{"formula": "PtSrBa2", "sg": "P3m1", "case": "(0001) face", "xc": "r²SCAN+rVV10", "surface formation energy [J/m^2]": 0.3}
{"formula": "BiBa2", "sg": "I4/mmm", "case": "(110) face", "xc": "r²SCAN+rVV10", "surface formation energy [J/m^2]": 0.6}
{"formula": "ZnCuTe2", "sg": "P3m1", "case": "(0001) face", "xc": "DFT (PBE)", "surface formation energy [J/m^2]": 0.0}
{"formula": "Cu2SmLiP2", "sg": "P-3m1", "case": "(0001) face, another termination", "xc": "r2SCAN meta-GGA", "surface formation energy [J/m^2]": 0.8}
{"formula": "PdCu5", "sg": "P-6m2", "case": "(10-10) surface", "xc": "DFT (PBE)", "surface formation energy [J/m^2]": 1.3}
{"formula": "BiRuNb", "sg": "I4mm", "case": "(001) face", "xc": "r²SCAN+rVV10", "surface formation energy [J/m^2]": 0.3}
{"formula": "Sr2ZnSi2O7", "sg": "P-421m", "case": "(001) surface, another cut", "xc": "r2SCAN meta-GGA", "remark": "may be polar", "surface formation energy [J/m^2]": 2.4}
{"formula": "Ce2N2Te", "sg": "I4/mmm", "case": "(105) face", "xc": "r2SCAN meta-GGA", "surface formation energy [J/m^2]": 0.8}
{"formula": "Ta3NaN4", "sg": "P-3m1", "case": "(0001) face, another termination", "xc": "DFT (PBE)", "surface formation energy [J/m^2]": 1.4}
{"formula": "SnZrAu2", "sg": "Fm-3m", "case": "(111) face", "xc": "r2SCAN meta-GGA", "surface formation energy [J/m^2]": 0.5}
{"formula": "lanthanum fluoride sulfide (LaSF)", "sg": "P4/nmm", "case": "(110) face", "xc": "r²SCAN+rVV10", "surface formation energy [J/m^2]": 1.0}
{"formula": "RhLa", "sg": "Pm-3m", "case": "(110) face", "xc": "r²SCAN+rVV10", "surface formation energy [J/m^2]": 1.0}